| Formula | Case | Method | Remark | Relative change in ideal tensile strength σ_max from the clean-boundary value [%] |
|---|---|---|---|---|
| substitutional Mg at the Σ5(310)[001] symmetric tilt grain boundary in fcc Cu | GB coverage: 1 Mg/(0.20 nm²), loading: tension along the GB normal, T: 0 K, lateral lattice: fixed, bicrystal: 40 sites, min. width: 3.6 Å, GB spacing: 12 Å | RPBE | not checked against measurements; too small to tell from the scatter between runs | -2.8 |